compound & case & functional & remark & spontaneous polarization normal to (0001) (counted from the layered hexagonal structure) [μC/cm²] \\
\hline
wurtzite-type Al$_{0.75}$Sc$_{0.25}$N in bulk form & ordered alloy with zigzag chains of the rarer cation, stress-free & r2SCAN+rVV10 & not checked against measurements & 117.3 \\